Crystal  Space group  Case  Method  Remark  Result
IrB(100)  Cmcm, No. 63  8.1 Å thin film  r2SCAN+SOC  -  work function φ 5.0 eV
MgSc3Ir2  P4/mmm, No. 123  -  DFT (r2SCAN)  -  formation energy per atom -0.8 eV atom⁻¹
Ba3CaRh8In4  R-3m, No. 166  -  SevenNet-l3i5 (machine-learned potential)  -  G_Hill 11.55 GPa; aggregate Young's modulus Y (VRH) 32.07 GPa; c11 96.45 GPa; c12 71.13 GPa; c13 12.39 GPa; c33 72.31 GPa
LaCr2P2(101)  I4/mmm, No. 139  3.6 Å thin film  rMS-RPBEl  doubtful  work function φ 4.0 eV